Calculated properties

r2SCAN gives O3 Sr1 Zr1 in Cmcm an energy to create one oxygen vacancy on a crystal facet of 5.99 eV.
r2SCAN predicts that a (112) slab of Cu2 Ge2 La1 in I4/mmm has a vacuum work function of 4.01 eV.
HSE06 with spin-orbit coupling where it matters, at 300 K predicts that thortveitite-type Sc2Ge2O7 in C2/m has a m*_DOS,e (HSE06) of 0.56 mₑ.
HSE06 gives Ga1 Na3 S3 in P2_1/c a theoretical band gap of 3.93 eV.